Computed values

Q: What does r2SCAN+U give for monoclinic PuBa₂CsO₆ in No. 14?
A: The magnetisation is 0.059 T.

Task: estimate the r²SCAN result for Ca3Si2 in P4/mbm.
Answer: magnetisation 0.047 T and spin polarisation at Fermi level 58 %

Task: estimate the r2SCAN+U result for tetragonal Ti₃CoBa₈Si₈O₃₂ in No. 75.
Answer: magnetisation 0.076 T

Q: What does r²SCAN give for orthorhombic CuEu₂S₃ in No. 62?
A: The magnetisation is 1.20 T and the spin polarisation at Fermi level is 100 %.